DFT results

crystal; symmetry; theory; result
Sc8CuAg2; C2/m; r²SCAN; "mean Bader basin volume (Sc) 15.4 Å³; mean Bader basin volume (Cu) 37.5 Å³; mean Bader basin volume (Ag) 38.7 Å³"
tetragonal AuPtScY; P4mm; r²SCAN; "mean Bader basin volume (Y) 15.0 Å³; mean Bader basin volume (Sc) 10.6 Å³; mean Bader basin volume (Pt) 27.5 Å³; mean Bader basin volume (Au) 28.0 Å³"
Sr2GaRhO5; Cmc21; r²SCAN; "mean Bader basin volume (Sr) 15.4 Å³; mean Bader basin volume (Ga) 8.1 Å³; mean Bader basin volume (Rh) 13.0 Å³; mean Bader basin volume (O) 12.7 Å³"
hexagonal WNiLa3O6S3; P63/m; r²SCAN; "mean Bader basin volume (La) 18.0 Å³; mean Bader basin volume (Ni) 9.1 Å³; mean Bader basin volume (W) 9.2 Å³; mean Bader basin volume (O) 12.4 Å³; mean Bader basin volume (S) 21.8 Å³"